Calculated properties

[rev-vdW-DF2//r2SCAN+rVV10] α-cristobalite SiO2(101) with single silanols (one OH per surface Si) at 4.9 per nm², reaction Ta-O-H* + Hf(NMe2)4 → Ta-O-Hf(NMe2)3* + HNMe2 (next cycle's ligand exchange; following O-H* + TaCl5 → O-TaCl4* + HCl and then O-TaCl4* + H2O → O-TaCl3(OH)* + HCl and then O-TaCl3(OH)* + H2O → O-TaCl2(OH)2* + HCl and then O-TaCl2(OH)2* + H2O → O-TaCl(OH)3* + HCl and then O-TaCl(OH)3* + H2O → O-Ta(OH)4* + HCl; the grafted Ta is bonded to one O and one OH of the surface), 1.63 nm² cell (remark: r2SCAN+rVV10 missed its lab check on barriers; no saddle was found): overall activation energy, largest rise from any state to a later one, with desorption included = 0.70 eV
[HISS] substitutional Cl at the O site in amorphous InGaZnO4 quenched at 3 K/ps, at an O site originally bonded to Zn at 1.98 Å, In at 2.15 Å, In at 2.17 Å, In at 2.19 Å (remark: a learned potential made the glass; not checked against measurements; one site in one model): ΔE for filling V_O with ½Cl2 (q = 0 → +1, EF = E_CBM, negative if favorable) = -1.90 eV, ΔE for filling V_O with ½Cl2 (q = +2 → +1, EF = E_CBM, negative if favorable) = -1.96 eV